Calculated properties

Crystal; Space group; System; Theory; Calculated band gap [eV]; observed
Y3Li4Ge4; Immm, #71; lattice fixed to that of Y3Cu4Ge4; HSE; 0.00; -
Ge3Si3N8; R3, #146; uniaxial strain ∥ [0001]: +3%; GW (G0W0 from r2SCAN); 4.74; -
ZrTeFI; R3m; R3m order with 55% unlike pairs; GW (G0W0 from PBE); 1.56; -
V2MoS8; Cmm2, #35; at a pressure of 0.5 GPa; rev-vdW-DF2; 0.00; -
Bi (bismuth); Pnma, #62; -; HSE; 0.00; Bi (phase not stated): band gap = 0.8 eV (monolayer, planar honeycomb bonded to SiC(0001), topologically nontrivial gap)
Ru2AgCu3; Amm2; +3% uniaxial strain along [001]; HSE; 0.00; -
Fe2CoNiGe8; Immm; -; HSE; 0.00; -
BaSrCa2Bi2O; I4mm, #107; -; DSH; 1.17; -
In2Ge2O5; P-3m1, #164; -; evGW@r2SCAN; 0.86; -
Cd2SnMgO4; Imm2, #44; -; HSEsol; 0.98; -
FeSnPb; Ima2, #46; NM calculation; HSE; 0.00; -
C6Br6; P21/c; -0.75% biaxial strain in the (100) plane; r2SCAN+D3(BJ)-ATM+SOC; 2.73; -